DFT results

Sn₂Ir [Fm3̄m], Ti substitutional on Sn, site fraction 1/16 by r²SCAN → lattice parameter along the a axis 6.340 Å, mean dopant–neighbour distance over the 4 closest atoms 2.656 Å, relative change in mean atomic volume -1.034 %
V4Au2CN [P-3m1], (10-10) surface, 5.0 Å film by r²SCAN (remark: doubtful: the cells may be in different spin or electronic states, so their differences needn't come from the stated change) → surface energy per unit area 2.3 J m⁻²
Ge₁₅C [P1] by SCAN → density of states within about 0.4 eV of the Fermi energy 0.068 states/eV per atom
GaSc₄GeC₂(112̄0) surface [P6̄m2], 4.9 Å thick film by HISS (remark: doubtful: it includes the strain energy of another functional's geometry) → surface energy per unit area 1.6 J m⁻²
dilithium peroxide(112̄0) surface [P6̄m2], 7.8 Å thick film by GGA-PBEsol → surface energy per unit area 1.0 J m⁻²
IrFeYSi₂(100) surface [I4̄m2], 8.0 Å thick film by r²SCAN → avg. NN distance r_NN 2.436 Å, z_max − z_min of the slab's atomic positions 6.457 Å, minimum interatomic distance 2.260 Å
RhTiAs(110) surface [F4̄3m], 4.1 Å thick film by MS2 → theoretical VBM–CBM gap 0.4 eV
Mo₂WTaGe₄Si₄ [Imm2] by HSE06 → enthalpy of formation -0.3 eV/atom
MgZnO2 [P-4m2], (100) surface, 14.6 Å film by SevenNet-l3i5+D3(BJ) (machine-learned potential) → surface energy per unit area 1.4 J m⁻²
La₂Be₂O₅ [C2/c], N substitutional on O (site 3 of 4), site fraction 1/20 by DD-r2SCANH → theoretical energy separation between the highest filled and lowest empty states 3.328 eV, total spin magnetic moment of the cell 1 μB, largest atomic spin magnetic moment 0.582 μB
Co₄MoNb(101̄0) surface [P3̄m1], 12.1 Å thick film by HSEsol (remark: doubtful) → total magnetic moment per atom 1.3 μ_B/atom
Ag₅Au₅Ba₂ [Pmmm], neutral Ba vacancy (next to 12 Ag and 6 Au), supercell of 24 atoms by r²SCAN → density of states within about 0.4 eV of the Fermi energy 0.306 states/eV per atom
NaCsSb(100) surface [I4/mmm], 5.5 Å thick film by r²SCAN → workfunction 1.5 eV
NiHfGe₂ [P4/nmm], neutral Ge interstitial, supercell of 32 atoms by r²SCAN → maximum host-atom displacement Δr_max 0.586 Å
Ga₆Te₃SeS₂ [Cm] by rVV10 → conduction-band effective mass 0.26 m0
SnIn₅Au₃(010) surface [Imm2], 13.9 Å thick film by vdW-DF3-opt1 → theoretical VBM–CBM gap 0.0 eV